DFT results

When Y on Mo's site beside a vacancy of Se in free-standing monolayer 2H-MoSe2 is calculated with dielectric-dependent range-separated hybrid r2SCAN (remark: such values missed their lab check), the charge-state transition level (-2/-1) referenced to the VBM is 2.06 eV, the charge-state transition level (-2/-1) under the CBM is 0.38 eV and the vacuum-referenced (-1/-2) charge transition level is -3.93 eV.

We ran DFT (r2SCAN) on orthorhombic Pca2_1 HfO$_{2}$:Sr (3.12% of cation sites) with compensating vacancies on 1.56% and additional uncompensated vacancies on 1.56% of the O sites (0 GPa, Hf$_{31}$SrO$_{62}$ quasirandom supercell, single configuration, single domain, 1-axis on the long axis, 3-axis on the polarization vector as defined from cubic fluorite) (remark: not checked against measurements) and found that its d33 is -1.9 pm/V, its d31 is -3.0 pm/V, its d32 is -2.1 pm/V, its d15 is -3.1 pm/V, its d24 is 6.3 pm/V and its d33,f piezo coefficient of a clamped thin film (c-axis direction) is -3.45 pm/V.